compound & symmetry & case & functional & remark & result \\
\hline
NbV5Mo2 & I4/mmm & neutral Nb vacancy, 32-atom cell & MVS & - & density of states within about 0.4 eV of the Fermi energy 1.266 states/eV per atom \\
Ba6Ag5Ga & C2/m & neutral Ba vacancy (14-fold site), 24-atom cell & rev-vdW-DF2 & doubtful: the cell, or its vacuum, may be too small for this result & density of states within about 0.4 eV of the Fermi energy 0.725 states/eV per atom \\
Y2ZrN3 & I4/mmm, tetragonal & - & DFT-LDA & - & density of states within about 0.4 eV of the Fermi energy 0.188 states/eV per atom \\
Hf3Ge2 & P4/mbm, tetragonal & substitutional sodium on the hafnium site (4-fold site), 1 of 18 replaced & rev-vdW-DF2 & - & density of states within about 0.4 eV of the Fermi energy 0.591 states/eV per atom \\
CoNi2Cu & I-4m2, tetragonal & neutral antisite copper on the nickel sublattice (site 1 of 2), 36 atoms/cell & GGA-PBEsol & - & density of states within about 0.4 eV of the Fermi energy 1.174 states/eV per atom; spin polarization near the Fermi level -65.17 %; total spin moment per cell 24.33 μ_B; largest single-site spin moment (m_max) 1.706 μ_B \\
TiAlTa2C4 & P2/m, monoclinic & neutral antisite titanium on the aluminum sublattice, 32 atoms/cell & HSE12s & - & density of states within about 0.4 eV of the Fermi energy 0.188 states/eV per atom \\
Sr2Ag2PBi & P3m1, trigonal & - & r²SCAN & - & density of states within about 0.4 eV of the Fermi energy 0.078 states/eV per atom \\
Ti3Si2 & P4/mbm, tetragonal & neutral nitrogen interstitial defect, 30 atoms/cell & MS1 & - & density of states within about 0.4 eV of the Fermi energy 0.592 states/eV per atom \\
IrAg8 & I4/mmm & neutral Ag vacancy (next to 11 Ag and 1 Ir), 27-atom cell & GGA-PBEsol & - & density of states within about 0.4 eV of the Fermi energy 0.499 states/eV per atom \\
HfCoGe & P-62c, hexagonal & neutral antisite germanium on the cobalt sublattice (next to 3 Ge and 6 Hf), 36 atoms/cell & HSE12s & - & density of states within about 0.4 eV of the Fermi energy 0.234 states/eV per atom \\
AgCu3Ni2Sn2 & C2/m, monoclinic & - & OFR2 & - & density of states within about 0.4 eV of the Fermi energy 0.371 states/eV per atom \\
Sn2GeSi & P-3m1, trigonal & neutral antisite germanium on the tin sublattice (next to 1 Ge and 3 Sn), 32 atoms/cell & r²SCAN & - & density of states within about 0.4 eV of the Fermi energy 0.200 states/eV per atom \\
RuCo2Cu & P4/mmm, tetragonal & neutral copper monovacancy, 32 atoms/cell & GGA-PBEsol & - & density of states within about 0.4 eV of the Fermi energy 1.252 states/eV per atom; spin polarization near the Fermi level -30.53 %; total spin moment per cell 36.88 μ_B; largest single-site spin moment (m_max) 1.713 μ_B \\
FeCoAl2 & P4/mmm, tetragonal & substitutional mercury on the aluminum site, 5% Hg doping, +2.25% biaxial strain in the (001) plane & r²SCAN & doubtful: the cell isn't fully relaxed & density of states within about 0.4 eV of the Fermi energy 0.512 states/eV per atom; spin polarization near the Fermi level -17.73 %; total spin moment per cell 28.27 μ_B; largest single-site spin moment (m_max) 2.531 μ_B \\
TaNb6MoC4 & P3m1 & neutral Nb-on-Mo antisite, 48-atom cell & HSE & - & density of states within about 0.4 eV of the Fermi energy 0.278 states/eV per atom \\
YCuAl2 & C2/m & neutral Al vacancy, 36-atom cell & r²SCAN & - & density of states within about 0.4 eV of the Fermi energy 0.497 states/eV per atom \\
Ba4PdCuZn2 & P-6m2, hexagonal & substitutional lithium on the zinc site (next to 3 Pd), 1 of 8 replaced & GGA-PBEsol & - & density of states within about 0.4 eV of the Fermi energy 0.832 states/eV per atom \\
C15 ScIr2 & Fd-3m, cubic & substitutional magnesium on the scandium site, 1 of 8 replaced & GGA-PBEsol & - & density of states within about 0.4 eV of the Fermi energy 0.777 states/eV per atom \\
Ti5P3 & P63/mcm & neutral Ti vacancy (8-fold site), 32-atom cell & HSEsol & - & density of states within about 0.4 eV of the Fermi energy 0.615 states/eV per atom \\
Sc5As3 & P63/mcm & neutral As interstitial, 32-atom cell & GGA-PBEsol & - & density of states within about 0.4 eV of the Fermi energy 0.755 states/eV per atom \\
NiSiP2 & P3m1 & Ga substituting for Si, 1 in 9 & GGA-PBEsol & - & density of states within about 0.4 eV of the Fermi energy 0.363 states/eV per atom \\
A15 Nb3Bi & - & substitutional cadmium on the bismuth site, 1 of 8 replaced & GGA-PBEsol & - & density of states within about 0.4 eV of the Fermi energy 0.963 states/eV per atom \\
Ga3Al4N3As4 & Imm2, orthorhombic & substitutional silicon on the arsenic site (site 2 of 4), 12.5% Si doping & HSE & doubtful: the cell isn't fully relaxed & density of states within about 0.4 eV of the Fermi energy 0.083 states/eV per atom \\
UAsS & I4/mmm, tetragonal & neutral sulfur monovacancy, 30 atoms/cell & SOGGA & - & density of states within about 0.4 eV of the Fermi energy 1.782 states/eV per atom; spin polarization near the Fermi level 66.44 %; largest single-site spin moment (m_max) 2.081 μ_B \\